According to RPBE//r2SCAN+rVV10, the reaction O-H* + SnMe(NMe2)3 → O-SnMe(NMe2)2* + HNMe2 (first ligand exchange) on OH-terminated α-cristobalite SiO2(101) with 4.9 OH nm⁻² as single silanols (periodic cell with a 1.63 nm² cross section) (remark: not checked against measurements) has a reactant adsorption energy (negative if bound) of -0.23 eV, a reaction energy after byproduct desorption, relative to the separated reactants of -0.79 eV, an energy of reaction ΔEr at the most favourable site studied (reactants and products both separated) of -0.68 eV, a ΔE_rxn from separated reactants to products still adsorbed on the surface of -0.32 eV and a desorption energy of the gas-phase product of -0.47 eV.